First-principles data

At the PBEsol level, MgGa2HfO6 (R3, No. 146) (+2.4% uniaxial strain along [11-20]) (remark: without LO-TO splitting) shows a top optical phonon of 663 cm-1. At the r2SCAN level, ordered Sn0.125Si0.875 (R3m, No. 160) (-1% biaxial strain in the (0001) plane) shows a lattice constant a of 3.903 Å, a lattice constant c of 38.94 Å, a density of 3.057 g/cm³, a mean distance to the nearest neighbour of 2.371 Å, a shortest distance from Sn to its first shell of neighbours of 2.489 Å and a longest distance from Sn to its first shell of neighbours of 2.590 Å.